Q: What does rev-vdW-DF2 give for CH₃CH₂OH adsorbed on (0001)-oriented ruthenium after prior adsorption of 1.9 C₅H₅ groups per nm² (periodic surface cell of 1.59 square nanometres)?
A: The shortest O-Ru distance (adsorbate O, surface Ru) is 2.36 Å, the largest C-H bond length inside the adsorbate is 1.11 Å, the intra-adsorbate C–C bond length is 1.51 Å, the intra-adsorbate C–O bond length is 1.45 Å and the intra-adsorbate O–H bond length is 0.99 Å.